AlB2P2As in I-4m2 / GGA-PBEsol / C13 74.36 GPa / C33 248.0 GPa / C44 99.13 GPa / νH 0.212 / empirical Vickers hardness estimate 13.30 GPa / polycrystalline longitudinal sound velocity 8.390 km s⁻¹
GeSi3 in #160 / GGA-PBEsol / C13 39.43 GPa / C33 182.9 GPa / C44 53.76 GPa / νH 0.223 / empirical Vickers hardness estimate 8.987 GPa / polycrystalline longitudinal sound velocity 7.268 km s⁻¹
Al2NP in #166 / GGA-PBEsol / C13 104.8 GPa / C33 319.5 GPa / C44 77.57 GPa / νH 0.336 / polycrystalline longitudinal sound velocity 8.033 km s⁻¹ / S-wave velocity of the polycrystalline material 3.989 km s⁻¹
InAl3P4 in #121 / GGA-PBEsol / C13 63.04 GPa / C33 118.4 GPa / C44 54.87 GPa / νH 0.281 / empirical Vickers hardness estimate 6.339 GPa / polycrystalline longitudinal sound velocity 6.687 km s⁻¹